First-principles data

crystal & case & theory & remark & result \\
\hline
Mo(110) (clean surface) & tetrakis(dimethylamido)hafnium adsorbed on a full inhibitor layer of 3-hexyne (bound by hexyne → C6H9* + ½ H2; 3.3 per nm²), 1.54 nm² cell, gas at 10 Pa & transition-state theory on rev-vdW-DF2//r2SCAN+rVV10 & not checked against measurements; with estimated vibrations & log10 of the equilibrium fractional coverage by the intact molecule, ignoring reactions (250 °C) -10.1 \\
a-Si$_3$N$_4$ with an areal density of 4.3 per nm² for NH$_2$ and 4.3 per nm² for NH & W(CO)6 adsorbed, 1.16 nm² cell, gas at 10 Pa & transition-state theory on rev-vdW-DF2//r2SCAN+rVV10 & not checked against measurements; one patch of a glass that a learned potential made; the slab has a lower form & log10 of the equilibrium fractional coverage by the intact molecule, ignoring reactions (250 °C) -9.4 \\
W(110) (clean surface) & butanal adsorbed, 1.13 nm² cell, gas at 10 Pa & transition-state theory on rev-vdW-DF2//r2SCAN+rVV10 & this method missed its lab check on desorption & log10 of the equilibrium fractional coverage by the intact molecule, ignoring reactions (250 °C) 0.0 \\
methylated amorphous SiO2 (a model of SiOCH), with 2.8 Si-CH3 and 1.4 OH per nm² & (ethylcyclopentadienyl)(pyrrolyl)ruthenium adsorbed on a full inhibitor layer of acetic acid (bound by AcOH + OH* → C2H3O2* + H2O; 0.7 per nm²), 1.45 nm² cell, gas at 10 Pa & transition-state theory on ωB97M-V//r2SCAN+rVV10 & not checked against measurements; one patch of a glass that a learned potential made; the slab may have a lower form; with estimated vibrations & log10 of the equilibrium fractional coverage by the intact molecule, ignoring reactions (250 °C) -7.8 \\
(001)-oriented monoclinic HfO$_2$ with an aminated surface of 3.8 NH$_2$ bridges and 3.8 OH bridges per nm² & (dimethylamino)trimethylsilane adsorbed, 1.06 nm² cell, gas at 10 Pa & transition-state theory on rev-vdW-DF2//r2SCAN+rVV10 & not checked against measurements; the slab has a lower form & log10 of the equilibrium fractional coverage by the intact molecule, ignoring reactions (250 °C) -8.4 \\
pristine (100) surface of TiN & HfCl4 adsorbed on a full inhibitor layer of ethanol (bound by EtOH → C2H5O* + ½ H2; 6.7 per nm²), 1.78 nm² cell, gas at 10 Pa & transition-state theory on r2SCAN+rVV10 & not checked against measurements; with estimated vibrations & log10 of the equilibrium fractional coverage by the intact molecule, ignoring reactions (250 °C) -9.8 \\
bare Cu(111) & tetrakis(dimethylamido)hafnium adsorbed on a full inhibitor layer of 1,2,4-triazole (bound by triazole → C2H2N3* + ½ H2; 5.4 per nm²), 1.48 nm² cell, gas at 10 Pa & transition-state theory on r2SCAN+rVV10 & not checked against measurements; with estimated vibrations & log10 of the equilibrium fractional coverage by the intact molecule, ignoring reactions (250 °C) -0.6 \\
Ru(0001) (clean surface) & trichloro(cyclopentadienyl)hafnium adsorbed on a full inhibitor layer of (dimethylamino)trimethylsilane (bound by SiMe3(NMe2) → SiC5H14N* + ½ H2; 1.9 per nm²), 1.57 nm² cell, gas at 10 Pa & transition-state theory on r2SCAN+rVV10 & not checked against measurements; it binds more strongly between the inhibitors; rates may be too high at low temperature; with estimated vibrations & log10 of the equilibrium fractional coverage by the intact molecule, ignoring reactions (250 °C) -9.9 \\
amorphous Al$_2$O$_3$ with 7.2 OH per 100 Å² of surface & HfCl4 adsorbed on a full inhibitor layer of ethanol (bound by EtOH + OH* → C2H5O* + H2O; 5.4 per nm²), 1.11 nm² cell, gas at 10 Pa & transition-state theory on r2SCAN+rVV10 & not checked against measurements; one patch of a glass that a learned potential made; the slab has a lower form; with estimated vibrations & log10 of the equilibrium fractional coverage by the intact molecule, ignoring reactions (250 °C) -4.4 \\
bare Pt(111) & MoCl5 adsorbed on a full inhibitor layer of ethanol (bound by EtOH → C2H5O* + ½ H2; 4.2 per nm²), less one molecule per cell,, 1.67 nm² cell, gas at 10 Pa & transition-state theory on optB88-vdW//r2SCAN+rVV10 & not checked against measurements; with estimated vibrations & log10 of the equilibrium fractional coverage by the intact molecule, ignoring reactions (400 °C) -3.7 \\